First-principles data

niobium subnitride (space group P-31m), Mn at an interstitial site (Mn_i); optB86b-vdW on r2SCAN geometries (remark: not checked against measurements; it pushes an atom of N off its site); solution energy (against bulk Mn): 4.34 eV
platinum dialuminide (space group Fm-3m), Zr substituting for Al (Zr_Al); RPBE on r2SCAN geometries (remark: not checked against measurements); solution energy (against bulk Zr and bulk Al): 0.45 eV
Zn_i in amorphous NbN, starting positions at the largest voids, after relaxation, mean over sites; r2SCAN (remark: not checked against measurements; a learned potential made the glass; an estimate, as the glass settled further at some sites); solution energy (against bulk Zn): 1.04 eV
Mo3Al (space group Pm-3n), Ru substituting for Mo (Ru_Mo); PBEsol on r2SCAN geometries (remark: not checked against measurements); solution energy (against bulk Ru and bulk Mo): 0.19 eV
AuAl2 (space group Fm-3m), Rh on Al's site; RPBE on r2SCAN geometries (remark: not checked against measurements); solution energy (against bulk Rh and bulk Al): 0.88 eV
In_i in amorphous Ta3N5, charge state q = +1, electron chemical potential at midgap, average over the cells' most stable sites; HSE06 on r2SCAN geometries (remark: not checked against measurements; a learned potential made the glass; charge or spin leaves the guest in some cells); solution energy (against a free In atom): -2.61 eV
NbAl3 (space group I4/mmm), Cl trapped at a vacancy of Al, the lowest of the inequivalent Al sites, Cl next to 4 Nb and 8 Al, including the vacancy's formation, Cl taken from Cl2 gas, removed Al referred to the pure element; PBEsol on rescaled r2SCAN geometries (remark: not checked against measurements); solution energy (without zero-point energy): 2.64 eV; solution energy (with zero-point energy from r2SCAN): 2.65 eV
Hf_i in amorphous W39Si23N38, starting positions at the largest voids, after relaxation, mean over sites; r2SCAN (remark: not checked against measurements; a learned potential made the glass; the glass settled further at some sites; an estimate, as the glass settled further at some sites); solution energy (against bulk Hf): -2.05 eV
extra cadmium atom in porous organosilicate glass (SiCOH) with a 2:3 methyl-to-Si ratio, charge state q = 0, lowest-energy site per supercell, averaged over supercells; HSE06 on r2SCAN geometries (remark: not checked against measurements; the glass is a bond-switching model); solution energy (against a free Cd atom): 0.01 eV
nickel disilicide (space group Fm-3m), Co at an interstitial site (Co_i); optB86b-vdW on r2SCAN geometries (remark: not checked against measurements; it pushes an atom of Ni off its site); solution energy (against bulk Co): 0.15 eV
Rh_i in amorphous GeO2, charge state q = -1, electron chemical potential at midgap, average over the cells' most stable sites; HSE06 on r2SCAN geometries (remark: not checked against measurements; a learned potential made the glass); solution energy (against a free Rh atom): -0.63 eV
vitreous InGaZnO4, one Kr atom, min.-energy site, 1 cell, d(center–nearest atom) = 2.12 Å in pristine glass, min. contact d(Kr···Zn) = 2.74 Å; r2SCAN+rVV10 (remark: not checked against measurements; a learned potential made the glass; bonds of the glass change); solution energy (from the free gas, negative if bound): 1.03 eV; zero-point correction to the solution energy: 0.02 eV
RuSi (space group Pm-3m), interstitial Li; PBEsol on r2SCAN geometries (remark: not checked against measurements; it pushes an atom of Si off its site); solution energy (against bulk Li): 5.24 eV
NbC (space group Fm-3m), Ga on Nb's site, rich limits set by the pure elements or spontaneous vacancies, ignoring other compounds; optB86b-vdW on r2SCAN geometries (remark: not checked against measurements); solution energy (Nb-rich, Ga from bulk Ga): 2.87 eV; solution energy (C-rich, Ga from bulk Ga): 2.74 eV
titanium(IV) carbide (space group Fm-3m), In substituting for C (In_C), element-rich limits at μ_i = μ_i(pure element) or where a vacancy formation energy reaches zero, other compounds neglected; optB86b-vdW on r2SCAN geometries (remark: not checked against measurements); solution energy (Ti-rich, In from bulk In): 5.23 eV; solution energy (C-rich, In from bulk In): 6.09 eV
CoSi2 (space group Fm-3m), La on Si's site, rich limits set by the pure elements or spontaneous vacancies, ignoring other compounds; RPBE on r2SCAN geometries (remark: not checked against measurements); solution energy (Co-rich, La from bulk La): 2.38 eV; solution energy (Si-rich, La from bulk La): 3.00 eV
MoP (space group P-6m2), B trapped at a vacancy of P, B next to 6 Mo, including the vacancy's formation, B taken from B2H6 with release of H2, removed P referred to the pure element; r2SCAN+rVV10 on rescaled r2SCAN geometries (remark: not checked against measurements); solution energy (without zero-point energy): 1.30 eV; solution energy (with zero-point energy from r2SCAN): 0.94 eV
titanium(III) nitride (space group Fm-3m), Cd substituting for N (Cd_N); optB86b-vdW on r2SCAN geometries (remark: not checked against measurements); solution energy (against bulk Cd and N2): 10.05 eV
interstitial Pt in fluorinated silica glass (SiOF) containing 7% F, charge state q = 0, lowest-energy site per supercell, averaged over supercells; PBEsol on r2SCAN geometries (remark: not checked against measurements; the glass is a bond-switching model); solution energy (against bulk Pt): 3.77 eV; solution energy (against a free Pt atom): -2.64 eV
Rh_i in amorphous MgSiO3, charge state q = +1, electron chemical potential at midgap, average over the cells' most stable sites; r2SCAN (remark: not checked against measurements; a learned potential made the glass; the glass settled further in some cells); solution energy (against bulk Rh): 2.62 eV; solution energy (against a free Rh atom): -2.79 eV
an extra Rh atom in amorphous CaMgSi2O6, charge 0, mean over cells' lowest sites; HSE06 on r2SCAN geometries (remark: not checked against measurements; a learned potential made the glass); solution energy (against a free Rh atom): -1.76 eV
iridium monosilicide (space group Pnma), F bound to the Ir vacancy, F adjacent to 1 Si and 1 Ir, including the cost of creating the vacancy, HF as F source with H2 as by-product, elemental reservoir for the removed Ir; PBEsol on rescaled r2SCAN geometries (remark: not checked against measurements); solution energy (without zero-point energy): 2.94 eV; solution energy (with zero-point energy from r2SCAN): 2.90 eV
tantalum disilicide (space group P6_222), Os substituting for Ta (Os_Ta), element-rich limits at μ_i = μ_i(pure element) or where a vacancy formation energy reaches zero, other compounds neglected; r2SCAN (remark: not checked against measurements); solution energy (Ta-rich, Os from bulk Os): 1.30 eV; solution energy (Si-rich, Os from bulk Os): -0.08 eV
niobium diboride (space group P6/mmm), Sn at an interstitial site (Sn_i); PBEsol on r2SCAN geometries (remark: not checked against measurements; it pushes an atom of B off its site); solution energy (against bulk Sn): 12.94 eV